Computed values

r2SCAN+rVV10 run on zinc blende GaN with Ca on 12.5% of the cation sites and Zr on 12.5% of the cation sites, stress-free, one quasi-random Ga36Ca6Zr6N48 cell (remark: not checked against measurements; sensitive to the k-mesh or electronic state) finished: energy relative to the wurtzite phase = 40.3 meV per formula unit